{"formula": "pristine W(100)", "case": "one impact of a neutral 25 eV He atom, 0° off-normal, 0 K slab, initial line of flight 1.65 and 1.80 Å from two W atoms of the top layer, depth z positive into the slab from the outermost host atom", "xc": "r2SCAN molecular dynamics", "remark": "one trajectory, not a mean", "instantaneous slab kinetic energy (t = 0.4 fs) [eV]": 0.00, "instantaneous slab kinetic energy (t = 2.3 fs) [eV]": 0.00, "instantaneous slab kinetic energy (t = 4.1 fs) [eV]": 0.00, "instantaneous slab kinetic energy (t = 6.1 fs) [eV]": 0.00, "instantaneous slab kinetic energy (t = 8 fs) [eV]": 0.00, "instantaneous slab kinetic energy (t = 10.1 fs) [eV]": 0.02}
{"formula": "N2_ads → 2 N_ads on Rh(111) (NH precoverage = 4.0 nm⁻²)", "case": "surface cell area 1.01 nm²", "xc": "harmonic transition-state theory on RPBE//rev-vdW-DF2", "log₁₀ of the forward rate constant k_f (s⁻¹) at 200 °C": -16.7, "log₁₀ of the forward rate constant k_f (s⁻¹) at 300 °C": -11.7, "log₁₀ of the forward rate constant k_f (s⁻¹) at 400 °C": -8.1, "300 °C reverse rate constant per site at unit coverages, log10(k/s⁻¹)": -8.8, "log₁₀ of the reaction probability per gas-surface collision at 300 °C, without blocking by the layer": -26.6}
{"formula": "PtAl", "sg": "P213", "case": "substrate-free layer, 2.19 nm thick, parallel to the (100) plane, 18 layers of atoms, each face ending in aluminum and platinum, cut 0.92 Å above the Al/Pt layer beneath", "xc": "r²SCAN", "density of states at the Fermi level [states/(eV atom)]": 0.138}
{"formula": "SiCl3CH3* → CH3* + SiCl3* reaction on silicon-terminated MnP-type RhSi(011) (axes b < a < c)", "xc": "harmonic transition-state theory on RPBE//rev-vdW-DF2", "remark": "a structure isn't fully relaxed; the reactant is unbound in this method, so this means little", "log₁₀ of the forward rate constant k_f (s⁻¹) at 200 °C": -4.4, "log₁₀ of the forward rate constant k_f (s⁻¹) at 300 °C": -1.4, "log₁₀ of the forward rate constant k_f (s⁻¹) at 400 °C": 0.8}
{"formula": "180° ferroelectric domain wall parallel to (010) in the polar orthorhombic (Pca2_1) phase of Hf0.964Y0.018Nb0.018O2", "case": "tetragonal mode changing sign across the wall, no offset between polar layers, locally Pbca, one random occupation of a 168-site cell", "xc": "HSE06 on r2SCAN+rVV10 geometries", "remark": "not checked against measurements; its three steps pass no Y", "mean barrier for the wall to move one step, held flat (with oxygen crossing the cation plane) [mJ/m²]": 306}
{"formula": "gaseous SeHCl⁺", "case": "doublet, cation of: chlorohydridoselenium", "xc": "ωB97X-D3(BJ)", "ZPE [eV]": 0.234}
{"formula": "production of NH2⁻ plus WO2(NH2) by dissociative attachment of a free electron to vapor-phase WO2(NH2)2", "xc": "ωB97M-V//ωB97X-D3(BJ)", "remark": "not checked against measurements", "0 K thermochemical threshold energy [eV]": 3.63}
{"formula": "vacancy-compensated Ca-doped Pca2₁ Hf0.5Zr0.5O2, Ca on 3.12% of cation sites and vacancies on 1.56% of O sites", "case": "biaxially strained (+2%) (111) film, single Zr16Hf15CaO63 SQS, coherent polarization reversal through the tetragonal structure", "xc": "r2SCAN+rVV10", "remark": "the tetragonal structure is no minimum here, so the path may pass by others", "mean anion displacement relative to the cations [Å]": 0.481, "mean effective charge of an anion over its switching displacement [e]": -1.96}
{"formula": "quartz (SiO2)", "sg": "P3221", "case": "(C_O–Ge_Si) defect complex, charge 0, spin 1, about C1 symmetry, nucleus: O with 2 Si at 1.61 Å, 3.22 Å from the atom with the most spin", "xc": "r2SCAN on HSE06 geometries", "remark": "in a test radical the isotropic part was over 25% off the all-electron value", "¹⁷O isotropic hyperfine coupling constant [MHz]": -3.91, "axial component of the ¹⁷O hyperfine tensor, (A∥ − A_iso)/2 [MHz]": -1.08}
{"formula": "RuCp2 adsorbed on fluorinated monoclinic HfO2(001), with 7.6 bridging F per nm²", "case": "0.95 intact molecules per nm²", "xc": "HSE06-D3//r2SCAN+rVV10", "remark": "not checked against measurements; one of several forms of this termination; the surface is metastable, as it has a lower form", "E_ad (negative values indicate attraction to the surface) [eV]": -0.84}
{"formula": "P21/c-Hf0.5Zr0.5O2", "case": "Hf16Zr16O64 SQS supercell, one configuration, matched to the polar phase's (001) plane at +2% biaxial strain, own lowest-energy orientation", "xc": "HSE06 on r2SCAN+rVV10 geometries", "remark": "not checked against measurements", "calculated bandgap energy [eV]": 5.4}
{"formula": "reaction Ti(N(CH3)2)Cp(NH)* → Ti(HN(CH3)2)CpN* on N/Ti-terminated TiN(100)", "xc": "optB88-vdW//rev-vdW-DF2", "remark": "the same calculation in rev-vdW-DF2 missed its lab check; further bonds break past the saddle", "forward barrier E_a,fwd, referenced to the adsorbed reactant [eV]": 2.40}